First-principles data

At the r²SCAN molecular dynamics level, the recoil ejection of SiF2 from the surface of H-terminated Si(100)-(2×1) (one H per dimer atom) after addition of 1.7 HF per nm² (5.86 eV of recoil energy imparted along the outward normal to the entire SiF2 moiety, attached via 2 Si–Si bonds with its Si lying 1.38 Å beneath the topmost atom, 1.18 nm² simulation cell, 0 K, single run) shows a magnetic moment summed over the atomic spheres of the SiF2 at 13.3 fs of 0.00 μB, a magnetic moment summed over the atomic spheres of the SiF2 at 26.8 fs of 0.00 μB, a magnetic moment summed over the atomic spheres of the SiF2 at 46.3 fs of 0.00 μB, a magnetic moment summed over the atomic spheres of the SiF2 at 77.8 fs of 0.01 μB, a magnetic moment summed over the atomic spheres of the SiF2 at 136.3 fs of 0.00 μB and a magnetic moment summed over the atomic spheres of the SiF2 at 200.8 fs of 0.00 μB.